Simulation summary

crystal  space group  method  enthalpy of mixing ΔH_mix from the F-43m end members CdTe and HgTe [meV per atom]
CdHgTe2  #115  PBE+D3  5.010